DFT (r2SCAN) gives the (10$\bar{1}$0) face of Ag$_{2}$InGaO$_{4}$ (silver indium gallium oxide) (space group P$\bar{3}$m1, trigonal) an E$_{vac}$ − E$_{VBM}$ of 5.62 eV.
DFT (r2SCAN) predicts that the (1 0 1) face of behierite (TaBO$_{4}$) has an E$_{vac}$ − E$_{VBM}$ of 7.48 eV.